First-principles data

At the r2SCAN level, Cu4TiS4 in I-42m shows a theoretical density of 4.62 g/cm3, a formation energy ΔE_cp relative to the most competing phases of -51 meV per atom and an E_coh of 4.29 eV per atom.

At the r2SCAN+rVV10 level, LiTiTe2 in P-3m1 shows a theoretical density of 5.46 g/cm3, a formation energy ΔE_cp relative to the most competing phases of -2 meV per atom and an E_coh of 3.85 eV per atom.

According to r2SCAN, LiSbTe2 in Fd-3m has a theoretical density of 5.57 g/cm3, a formation energy ΔE_cp relative to the most competing phases of 26 meV per atom and an E_coh of 2.67 eV per atom.

According to r2SCAN, Sc2IrPd in Fm-3m has a theoretical density of 9.41 g/cm3, a formation energy ΔE_cp relative to the most competing phases of -17 meV per atom, an E_coh of 5.86 eV per atom and a total DOS at the Fermi energy of 0.47 per eV per atom.

According to r2SCAN, TbAgS2 in P-421m has a theoretical density of 6.24 g/cm3 and a formation energy ΔE_cp relative to the most competing phases of -16 meV per atom.

At the r2SCAN level, CsTlO(CO3) in P-6 shows a theoretical density of 5.87 g/cm3, a formation energy ΔE_cp relative to the most competing phases of 67 meV per atom and an E_coh of 4.44 eV per atom.

According to r2SCAN+rVV10, Tl5Se2Cl in I4/mcm has a theoretical density of 8.66 g/cm3, a formation energy ΔE_cp relative to the most competing phases of 5 meV per atom and an E_coh of 2.94 eV per atom.

At the r2SCAN+rVV10 level, TlPdPS4 in I4/mcm shows a theoretical density of 4.18 g/cm3, a formation energy ΔE_cp relative to the most competing phases of 11 meV per atom and an E_coh of 3.67 eV per atom.

At the r2SCAN level, Pd6Si2P in P-62m shows a theoretical density of 9.48 g/cm3, a formation energy ΔE_cp relative to the most competing phases of 22 meV per atom, an E_coh of 4.76 eV per atom and a total DOS at the Fermi energy of 0.16 per eV per atom.

According to r2SCAN+rVV10, Ba2AcAu3Si3 in P3m1 has a theoretical density of 8.28 g/cm3, a formation energy ΔE_cp relative to the most competing phases of 24 meV per atom, an E_coh of 4.54 eV per atom and a total DOS at the Fermi energy of 0.43 per eV per atom.

According to PBEsol, selenium dioxide in Cc has a theoretical density of 4.06 g/cm3. When SeO2 (selenolite, tetragonal, P42/mbc) is measured, the density is 4.161 g/cm³ (299 K, X-ray diffraction).

According to r2SCAN+D4, aluminum oxyiodide in Pmmn has a theoretical density of 4.88 g/cm3 and a formation energy ΔE_cp relative to the most competing phases of 212 meV per atom.

At the r2SCAN level, CaMg4SiSb2 in R-3m shows a theoretical density of 3.30 g/cm3, a formation energy ΔE_cp relative to the most competing phases of 7 meV per atom and an E_coh of 2.96 eV per atom.

According to r2SCAN, zirconium thallium carbide MAX phase has a theoretical density of 8.93 g/cm3, a formation energy ΔE_cp relative to the most competing phases of -63 meV per atom, an E_coh of 6.02 eV per atom and a total DOS at the Fermi energy of 0.28 per eV per atom. As measured, Zr2TlC (P63/mmc) has a density of 9.17 g/cm³ (M2AX (211 MAX phase), theoretical density from lattice parameters).

At the r2SCAN level, barium tellurite in R3m shows a theoretical density of 5.61 g/cm3, a formation energy ΔE_cp relative to the most competing phases of 108 meV per atom and an E_coh of 4.56 eV per atom.

At the PBEsol level, CaMgPt in I4/mmm shows a theoretical density of 6.64 g/cm3 and a total DOS at the Fermi energy of 0.45 per eV per atom.